{"formula": "CH₂C(CH)O/Rh(111)", "xc": "rev-vdW-DF2", "shortest C–Rh bond length between adsorbate and surface [angstrom]": 1.97, "shortest O–Rh bond length between adsorbate and surface [angstrom]": 2.05, "longest C-H bond length in the adsorbate [angstrom]": 1.11, "max. C-C bond length (adsorbate) [angstrom]": 1.48, "length of the C–O bond in the adsorbed state [angstrom]": 1.32}